First-principles data

Formula  Space group  Case  Functional  εzz (z normal to the (0001) plane) [%]
C₅Ta₄Zr  R3̄m  -3% biaxial strain in the (0001) plane  GGA-PBE  2.146